DFT results

Compound	System	Theory	Remark	Harmonic vibrational frequency [cm⁻¹]	Harmonic frequency with H replaced by D [cm⁻¹]
α-cristobalite SiO2(101) with 4.9 single silanols per nm²	band of the Hf-N stretch of N bonded to two C and Hf (mixed with the rock of CH3 bonded to C; one mode per cell) at the reacting site before the step O-Hf(NEtMe)(OH)2* + H2O → O-Hf(OH)3* + HNEtMe (earlier: Hf(NEtMe)4 binds at O-H and loses NEtMe as HNEtMe, then H2O replaces the grafted group's NEtMe with OH, releasing HNEtMe (twice)), 1.6 nm² cell	r2SCAN+rVV10	such values missed their lab check in r2SCAN+rVV10; less sure, as it couples to atoms that were held	572	503